Simulation summary

According to optB88-vdW//rev-vdW-DF2, bond cleavage in (CH₃)₂NNH₂* to yield CH₃N(CH₂)NH₂* and H* on Mo(110) with an acetylacetonate adlayer of 2.3 ligands nm⁻² (1.75 nm² cell, acac: acetylacetonate) (remark: the same calculation in rev-vdW-DF2 missed its lab check on clean surfaces' barriers; the layer has a lower arrangement that the search missed; the clean surface's cell may differ in width) has a transition-state energy relative to that on the clean surface, both referenced to the gas phase of 0.60 eV.
According to HSE06 ΔSCF on r2SCAN+rVV10 geometries, a C atom (in C12H33HfN4; bonded to 3 H and N; one of 4 alike) of reacted Hf(NEtMe)4 (turned into C12H33HfN4 (with H from the slab, on O and Zr)) on monoclinic ZrO₂(1̄11) hydroxylated to 4.5 bridged OH groups/nm² (coverage 0.75 per nm²) (remark: not checked against measurements; other products may be lower) has a C 1s binding-energy shift relative to gas-phase Hf(NEtMe)4 (C bonded to 3 H and N), averaged over 4 atoms of this kind of -0.57 eV.
At the ωB97M-V/C-PCM//B3LYP-D4 level, the aqueous scission of the silicon–oxygen bond in Si(OSiH₃)(OH)₂-OSiH₃ (a molecular model for SiO₂) by H₃PO₄ in the presence of H₃O⁺ (3 further explicit waters, etchant at 1 mol/L, its parts already together, an alternative to the lowest path found, associative path) (remark: this method missed its lab check) shows a free energy of activation ΔG_act (25 °C, max. rise from reactants or any prior minimum) of 85.6 kJ mol⁻¹.
According to LAK on r2SCAN geometries, an O atom (bonded to 3 In and 1 Ga; 3.38 Å from the defect) at an O vacancy holding one H (charge -1; as H on metal; the missing O was bonded to 1 In, 2 Ga and 1 Zn; nearest metals Ga at 1.5 Å, Zn at 1.7 Å, In at 2.4 Å, Ga at 2.5 Å and Ga at 2.9 Å) in non-crystalline InGaZnO₄ (remark: such values missed their lab check; a learned potential made the glass; it may ionize in a larger cell; metals trap two of the electrons, and in HSE06 such forms are almost never as stable as charge +1) has a ¹⁷O quadrupolar coupling constant C_Q of 2.63 MHz.
At the r2SCAN + transition-state theory level, H interstitial in amorphous Ga-Zn-O (Ga:Zn = 1:2) (156-atom sample no. 6) (remark: a learned potential made the glass; the activation energy is too high, to judge by measurements) shows a base-10 logarithm of the defect diffusivity in cm²/s at 100 °C in the +1 charge state of -14.3, a base-10 logarithm of the defect diffusivity in cm²/s at 200 °C in the +1 charge state of -11.6, a base-10 logarithm of the defect diffusivity in cm²/s at 300 °C in the +1 charge state of -9.9 and a base-10 logarithm of the defect diffusivity in cm²/s at 400 °C in the +1 charge state of -8.6.
According to r2SCAN+rVV10, the etch step H2O2(g) → H2O (near the surface, with no covalent bond to it) + O (on the site's neighbour Si and a further C), with the surface's Si-C parted (the first reaction of H2O2 near the C-Si back bond of (*Si)3CH) on 4H-SiC(000-1), with one H on each top C atom (0.98 nm² cell) (remark: not checked against measurements; on the hexagonally stacked one of this polytype's two terraces) has an initial-state adsorption energy Ead (negative for binding) of -0.25 eV and a reaction energy from separated reactants to product of -2.22 eV.
At the r2SCAN level, an In atom (bonded to 6 O at 2.07 to 2.24 Å) in amorphous In2O3 (defect-free, quenched sample 7) (remark: such values missed their lab check, which had only other elements; a learned potential made the glass) shows a ¹¹⁵In NQCC (C_Q) of 144 MHz and an electric field gradient asymmetry parameter of 0.40.
According to r2SCAN on r2SCAN+rVV10 geometries, a C atom (in C2H5S; bonded to 3 H and C) of reacted EtSH (split into C2H5S (on Zn) and H (on O)) on clean (101̄0) surface of wurtzite ZnO (coverage 0.75 per nm²) (remark: other products may be lower) has a ground-state Bader charge of C of -0.01 e, a Bader charge of C with the core hole (hole charge included) of -1.11 e and a screening electrons gained by the adsorbate with the core hole (Bader count, which overstates charge transfer) of 0.17.